Simulation summary

## α-quartz SiO2(0001) with 9.7 geminal silanols per nm², ordered monolayer of the aminosilane C16H37NSi (O-H* + R-SiMe2(NMe2) → O-SiMe2R* + HNMe2, R = dodecyl)
optB88-vdW on rev-vdW-DF2 geometries results
remark: not checked against measurements; a small difference, which magnifies errors
differential reaction energy per molecule from 1.95 to 2.44 molecules/nm² (negative = favorable): -1.6 eV
differential reaction energy per molecule from 2.44 to 3.25 molecules/nm² (negative = favorable): -0.7 eV